First-principles data

glassy Ga2O3, O atom (bonded to 3 Ga; 2.57 Å from the defect) at an O vacancy holding two H (charge 0; as two H on metals; the missing O was bonded to 3 Ga; nearest metals Ga at 1.8 Å, Ga at 1.9 Å, Ga at 2.0 Å, Ga at 2.8 Å and Ga at 3.2 Å) | HSE06 on r2SCAN geometries (remark: such values missed their lab check; a learned potential made the glass) | oxygen-17 quadrupolar coupling C_Q: 3.39 MHz
yttrium and hydrogen co-doped monoclinic HfO2 (P21/c) with cation-site and anion-site dopant fractions of 6.25% and 3.12% respectively, fully relaxed Hf30Y2O62H2 supercell, one special quasi-random structure | DFT (LDA) (remark: not checked against measurements) | E − E_Pca2_1: -41.3 meV per formula unit
diamond(111), with one H on each top C atom, ordered monolayer of the alkene C20H40 (C-H* + R-CH=CH2 → C-CH2CH2R*, R = octadecyl) | rev-vdW-DF2 (remark: this kind of calculation missed its lab check) | surface density that minimises the energy per adsorbed molecule (3.65, 4.56 and 5.21 compared): 4.56 molecules/nm²
CH3OH adsorbed on (CH3)3CN-precovered Mo(110) with 2.9 (CH3)3CN per nm², surface cell area 1.75 nm² | rev-vdW-DF2 | shortest O-Mo distance (adsorbate O, surface Mo): 2.37 Å | carbon–hydrogen bond length in the adsorbate: 1.10 Å | carbon–oxygen bond length in the adsorbate: 1.44 Å | oxygen–hydrogen bond length in the adsorbate: 0.99 Å
shorted MIM capacitor with a wurtzite Al0.67Sc0.33N(0001) dielectric and Mo(110) electrodes, 8 cation planes thick, ordered alloy with zigzag chains of the rarer cation, bcc Mo strained to fit the film, abrupt single-domain model, polarized from bottom to top, with one N vacancy in the layer of cation plane 3 from the bottom, one per 83 Å², neutral cell, planes counted from the interface that the polarization points away from | r2SCAN+rVV10 (remark: not checked against measurements) | average cation Bader charge in cation layer 1: 2.18 e | average cation Bader charge in cation layer 2: 2.22 e | average cation Bader charge in cation layer 3: 2.07 e | average cation Bader charge in cation layer 4: 2.22 e | average cation Bader charge in cation layer 5: 2.22 e | average cation Bader charge in cation layer 6: 2.22 e
gaseous CrCp(NH2), name: amido(cyclopentadienyl)chromium | ωB97M-V//ωB97X-D3(BJ) (remark: not checked against measurements) | vertical ionization energy: 6.97 eV | adiabatic ionization energy: 6.62 eV | adiabatic electron affinity Eea: 0.26 eV | first VDE of the corresponding monoanion: 1.10 eV
Q³ α-cristobalite SiO2(101) surface (4.9 SiOH nm⁻²), band of the O-H stretch of hydrogen-bonded OH bonded to Si (mixed with the O-H stretch of weakly hydrogen-bonded OH bonded to Hf and Si; one mode per cell) at the reacting site after the step O-HfCl3* + Me2NNH2 → O-HfCl2(NHNMe2)* + HCl (earlier: HfCl4 binds at O-H and loses Cl as HCl), cell area 1.6 nm² | DFT-PBEsol (remark: not checked against measurements; the product may have lower forms; rough, from few k-points) | IR intensity per cell summed over both in-plane directions: 1000 km/mol
O vacancy with added H near the amorphous ZrO2/amorphous SiO2 interface, 0.3 Å deep in a-ZrO2, measured from interface 1 | HISS (remark: one site in one model; shallow levels aren't counted; the passivant doesn't stay bonded at the defect; includes a wider rearrangement of the stack; its depth differs with its charge) | most stable defect charge state with the Fermi energy at the amorphous ZrO2 valence-band edge: 3 e | thermodynamically stable charge state for EF at the a-ZrO2 CBM: -1 e
freestanding (0001)-oriented α-Al2O3 (corundum structure, R-3c) film 7 cation layers thick, 2×2 surface cell of 78 Å² with 1 In on Al sites in the outermost cation layer, unterminated, Miller indices referred to a 4.8 × 4.8 × 13.0 Å cell | r2SCAN+rVV10 (remark: not checked against measurements) | ⟨ECoN⟩ of In: 3.0 | ⟨d_bond⟩ of In: 1.942 Å | mean In Bader charge: 1.84 e | average change in bond vectors far from the dopants: 0.00 Å
gaseous AsH(OiPr)2, name: diisopropoxyarsine | binary-encounter-Bethe (BEB) theory on Hartree-Fock orbitals with an ωB97M-V threshold (remark: not checked against measurements) | electron-impact TICS at 10 eV: 0.0788 Å² | electron-impact TICS at 12 eV: 0.448 Å² | electron-impact TICS at 15 eV: 1.95 Å² | electron-impact TICS at 20 eV: 6.54 Å² | electron-impact TICS at 30 eV: 13.8 Å² | electron-impact TICS at 50 eV: 20.3 Å²
Si(100)-(2×1), with one Cl on each dimer atom, etch step Cl(g) → Cl (on its neighbour Si), with none of the surface's bonds parted (the first reaction of Cl• near the Si-Si back bond of (*O)(*Si)(*SiCl)SiCl; O inserted in one of its back bonds), 1.18 nm² cell | RPBE//r2SCAN+rVV10 (remark: r2SCAN+rVV10 missed its lab check on barriers; a structure isn't fully relaxed; another bond may react more easily; its electronic state is in doubt; semilocal DFT tends to lower or remove radicals' barriers; the etchant has already bound at the start; the path was followed in a higher electronic state; the saddle covers only part of the step; the saddle may be that of another motion) | Eb,rev: 0.06 eV
GaN(0001) partially Cl-terminated, 3 Cl to every 4 top-layer Ga, recoil ejection of GaCl from the surface, one trajectory at a recoil energy of 8.724 eV, collective outward-normal kick to GaCl including bridging ligands, 3 Ga-N, 1 Ga-Cl and 1 Cl-Ga surface bonds, Ga 2.12 Å below the highest atom, 1.05 nm² cell, 0 K, departing species defined as the kicked atoms and any ligands hanging on them, excluding any that split off | r2SCAN molecular dynamics (remark: may be off, as the trajectory didn't conserve energy well) | fragment magnetic moment from atomic-sphere integration, t = 201.44 fs: 0.00 μB | fragment magnetic moment from atomic-sphere integration, t = 274.42 fs: 0.00 μB | fragment magnetic moment from atomic-sphere integration, t = 395.12 fs: 0.00 μB | fragment magnetic moment from atomic-sphere integration, t = 456.87 fs: 0.00 μB
bare, unpassivated (001) surface of the monoclinic polymorph of HfO2, F atom (bonded to C, and to Hf of the surface) of intact adsorbed hexafluoroacetylacetone (enol), adsorbed at an areal density of 0.95/nm² | HSE06 ΔSCF on r2SCAN+rVV10 geometries (remark: not checked against measurements; the surface is metastable, as it has a lower form; at best metastable, as a reacted form is lower; a bond of the surface opens) | F 1s binding energy shift with respect to F bonded to C in Hhfac vapor, average of 3 like atoms: -0.64 eV
amorphous InGaZnO_x (In/Ga/Zn molar ratio 1/4/1), Ga atom (bonded to 4 O at 1.78 to 1.87 Å) (the higher in coupling of 2 such), non-defective cell, melt-quench realization 5 | r2SCAN with semicore states (remark: such values missed their lab check; a learned potential made the glass) | ⁷¹Ga quadrupole coupling constant (C_Q): -23.4 MHz
the reaction N2H4* → 2 NH2* on Ru(0001) precovered with 1.3 hfac per nm², 1.59 nm² cell, hfac: hexafluoroacetylacetonate | r2SCAN+rVV10//rev-vdW-DF2 (remark: the same calculation in rev-vdW-DF2 missed its lab check on clean surfaces' barriers; any barrier to entering the layer is left out) | TS energy vs. gas-phase reactant: -1.94 eV
a P vacancy with added H near the interface of Al2O3 on In-terminated InP(001), 2.0 Å into the InP from interface 1, the upper cation-terminated (001) face of InP against Al2O3 | DFT-r2SCAN (remark: one site in one model; includes a wider rearrangement of the stack; not checked against measurements) | E_bind of H (isolated-atom reference, positive = stable against loss of the atom), same charge +1 with and without the atom: 1.35 eV | E_bind of H (isolated-atom reference, positive = stable against loss of the atom), same charge 0 with and without the atom: 2.56 eV | binding energy relative to an isolated H atom with the Fermi level at midgap of InP (positive = bound): 2.18 eV | energy released on binding a free H atom with the Fermi level at the bottom of the InP conduction band: 2.54 eV
wurtzite AlN with Ca on 25% of the cation sites and Ge on 25% of the cation sites, stress-free, one quasi-random Al24Ca12Ge12N48 cell, uniform polarization reversal through the layered hexagonal structure | r2SCAN+rVV10 | saddle-point volume per cation site: 23.04 Å^3 | c/a ratio in the transition-state geometry: 1.285 | calculated band gap (at the transition state): 1.2 eV
amorphous InGaZnO_x (In/Ga/Zn molar ratio 2/2/1), O atom (neighbours Ga at 1.87 Å (which has 4 O), Zn at 1.97 Å (4 O), Zn at 2.07 Å (5 O), In at 2.36 Å (6 O)), undefected host, quenched structure no. 7, broadening width 1 eV, energies corrected to reproduce the experimental peak in ZnO | r2SCAN with half a core hole (remark: not checked against measurements; a learned potential made the glass) | O K-edge peak absorption cross section (single peak): 1.61 Mb
a Ge dangling bond (backed by two Si and one Ge) near the interface of SiO2 on relaxed Si0.25Ge0.75(001), 0.9 Å into the Si0.25Ge0.75 from interface 1, total charge 0, reaction: Ge-H + H′2 → Ge-H′ + HH′ | RPBE + transition-state theory with a kT/h prefactor (remark: one path at one site in one model; the products have a lower arrangement; the same calculation in HSE06 missed its lab check) | log10 of the backward rate constant in s⁻¹, including ZPE correction, at 125 °C: -12.5 | log10 of the backward rate constant in s⁻¹, including ZPE correction, at 400 °C: -1.9
tetragonal SrTiO3 [I4/mcm], Re on Ti's site, charge 0, spin 3/2, about C4h symmetry, nucleus: Re with 6 O at 1.99 Å, part of the defect and with the most spin | r2SCAN on HSE06 geometries (remark: transition-metal guests' couplings missed their lab check; some of the distortion may be the host's own; the orbital term is left out, and may be large) | anisotropic ¹⁸⁷Re hyperfine constant b (A∥ = a + 2b): -0.15 MHz
Ir in place of one Ti atom 3.8 Å below the Si/Ti-terminated Ti5Si3(0001) surface | RPBE on rescaled rev-vdW-DF2 geometries (remark: the same calculation in rev-vdW-DF2 missed its lab check on pure metals) | substitution energy of Ir for Ti relative to bulk Ir and bulk Ti: -0.25 eV
surface step Al(C2H5)(CH3)* → Al(CH3)* + C2H5* on Al-terminated ZrAl3(110) with the D0₂₃ structure | r2SCAN+rVV10//rev-vdW-DF2 (remark: this method puts whole depositions too far uphill) | ΔE of reaction with adsorbates at infinite separation: -0.26 eV
V_O near the interfaces of SiO2 on the two polar faces of 4H-SiC, 3.5 Å into the amorphous SiO2 from interface 1, the Si face, (0001), of 4H-SiC against SiO2, total charge 0, reaction: Si-Si + HF → Si-F + H-Si | r2SCAN+rVV10 (remark: one path at one site in one model; only one step of a longer route, starting from an intermediate; not checked against measurements) | forward activation energy: 0.71 eV | ETS − EFS: 3.23 eV | reaction energy ΔEr (EFS − EIS): -2.52 eV
a-SiO2/a-InGaZnO4 stack (model 2), Ga atom (bonded to 3 O at 1.78 to 1.83 Å and 1 Cl at 2.26 Å; bonded to the added Cl; 6.3 Å into the amorphous InGaZnO4 from the interface) at an O vacancy with added Cl (charge +1; 6.4 Å into the amorphous InGaZnO4 from the interface) in a stack | PBEsol ΔSCF on HSE06 geometries (remark: atoms' shifts narrowly missed their lab check; one small model of the interface; includes a wider rearrangement of the stack) | Ga 2p binding energy shift relative to the average inside the defect-free amorphous InGaZnO4: 0.22 eV | Ga 2p ΔBE (initial-state part, ref. mean BE inside a-InGaZnO4 without the defect): 0.43 eV | core-hole relaxation contribution to the Ga 2p chemical shift vs. the defect-free a-InGaZnO4 interior average: -0.21 eV